Mn$_3$Co$_5$Pd$_2$ (P3m1, trigonal); DFT (r2SCAN); volume 12.9 Å³/atom
ordered In$_{0.4}$Ga$_{0.6}$N (R3m, rhombohedral), uniaxial strain ∥ [11-20]: -0.5%; GFN1-xTB (tight binding); energy relative to the unstrained cell 0.124 meV/atom; uniaxial stress, positive in tension -0.556 GPa
ilmenite-type calcium metastannate, (0001) plane strained biaxially by -4.5%; rigid-ion Morse (force field); energy relative to the unstrained cell 48.64 meV/atom; mean in-plane stress, positive in tension -13.34 GPa
CaPt$_2$Au$_4$ (I4/mmm, tetragonal), uniaxial strain ∥ [110]: -2.4%; HISS; density of states within about 0.2 eV of the Fermi level 0.262 states/eV per atom
D03 triiron aluminide, (111) plane strained biaxially by +1%; DFT-PBEsol; lattice constant a 5.692 Å; density 7.008 g/cm³; mean distance to the nearest neighbour 2.440 Å; shortest distance from Al to its first shell of neighbours 2.444 Å; longest distance from Al to its first shell of neighbours 2.471 Å; strain normal to the (111) plane -0.417 % [measured: unstrained Fe3Al (Fm-3m): density = 6.7 g/cm³; unstrained Fe3Al (face-centred cubic, Fm-3m): a = 5.78 Å]
Pb4GeSi7 (P3m1); DFT-PBEsol; density of states within about 0.4 eV of the Fermi level 0.411 states/eV per atom
UGe2 (Cmmm), +1.5% biaxial strain in the (100) plane; DFT-PBEsol; longest distance from U to its first shell of neighbours 3.441 Å; strain normal to the (100) plane -1.189 %
Sr2PbO4 (P21/c); vdW-DF3-opt1 (remark: doubtful); hole mass (harmonic mean over directions) 2.800 m_e
Au$_6$GaBi (Pmm2, orthorhombic); AM05 (remark: doubtful: it includes the strain energy of another functional's geometry); formation energy -0.02 eV/atom
InSbF$_6$ (R-3, rhombohedral); SevenNet-l3i5 (machine-learned potential); volume 17.3 Å³/atom
LiPd$_2$ (Fd-3m, cubic); SevenNet-0 (machine-learned potential); longitudinal speed of sound in a polycrystal 4.802 km/s; transverse speed of sound in a polycrystal 2.187 km/s; elastic Debye temperature 283.9 K
Mn3Sn2Se2 (R-3m), spins alternating (0001) planes; DFT-PBEsol; density 7.857 g/cm³; mean distance to the nearest neighbour 2.449 Å
Mg$_4$CuSe$_5$ (Immm, orthorhombic); DFT-PBEsol; density of states within about 0.2 eV of the Fermi level 0.344 states/eV per atom
Hf2TaCo9 (R-3m); DFT (r2SCAN) (remark: doubtful: a missing or small moment may come from starting with too little spin, or none); formation energy -0.03 eV/atom
ordered Pd$_2$Ge$_{0.5}$Si$_{0.5}$ (P4/mmm, tetragonal); PBEsol+SOC; density of states within about 0.2 eV of the Fermi level 0.334 states/eV per atom
PdFe$_{15}$ (Pm-3m, cubic); MACE-MPA-0 (machine-learned potential); shear modulus (Hill average) 85.86 GPa; Young's modulus (Hill average) 223.2 GPa; elastic constant C11 255.6 GPa; elastic constant C12 150.6 GPa; elastic constant C44 119.4 GPa; Poisson's ratio (Hill average) 0.300
indium orthoniobate (InNbO$_4$) (P2$_1$2$_1$2, orthorhombic); HISS; theoretical band gap 4.63 eV
CsCu2P (I41/amd), at 2 GPa; DFT-PBEsol; hole mass (harmonic mean over directions) 0.728 m_e
BeZn$_3$S$_3$Se (P3m1, trigonal); PET-OMAD-S (machine-learned potential); bulk modulus 76 GPa
Ag$_2$BiScSe$_4$ (Amm2, orthorhombic); DFT-PBEsol; density 6.122 g/cm³; mean distance to the nearest neighbour 2.590 Å; lattice constant a 4.209 Å; lattice constant b 9.485 Å; lattice constant c 10.67 Å; mean distance from the Ag site to its 4 nearest neighbours 2.632 Å
PdAu$_6$In$_2$ (C2/m, monoclinic); DFT-PBEsol; volume 17.6 Å³/atom
LuAlTa$_2$O$_8$ (P2, monoclinic); DFT (r2SCAN); theoretical smallest direct gap 4.399 eV
CsRb2Au3Sb2 (R-3m); hybrid DFT (HSE06); volume 35.4 Å³/atom
CsGaBr$_6$ (P1, triclinic); HSEsol; theoretical band gap 3.36 eV
Zn$_2$PbSe$_4$ (I-4, tetragonal); evGW@r2SCAN; theoretical smallest direct gap 0.879 eV
VPt$_4$Si$_5$ (P3m1, trigonal), (0001) plane strained biaxially by +2.4%; DFT-PBEsol; theoretical band gap 0.00 eV
LiH$_2$I (P2$_1$/m, monoclinic), (001) plane strained biaxially by +0.75%; DFT (LDA); theoretical smallest direct gap 4.593 eV
Mo$_2$MnS$_2$Se$_4$ (P3m1, trigonal); rVV10+SOC (remark: not the ground state; doubtful: the run may have ended in a false, metastable or unconverged electronic or spin state); magnetic moment 0.20 μB/atom
Fe$_3$In (Fm-3m, cubic); DFT (r2SCAN); lowest optical phonon at the zone centre (negative if imaginary) 176.0 cm⁻¹
CsKIn2F6 (R3), +2.4% biaxial strain in the (10-10) plane; HLE17 (remark: doubtful); hole mass (harmonic mean over directions) 2.705 m_e
α-perfluoromethane (C2/c, monoclinic), 1 GPa; DFT (LDA) (remark: doubtful); hole mass (harmonic mean over directions) 7.614 m_e
C$_3$H$_5$Sb$_3$O$_8$ (Cmc2$_1$, orthorhombic); rVV10; lowest optical phonon at the zone centre (negative if imaginary) -156.4 cm⁻¹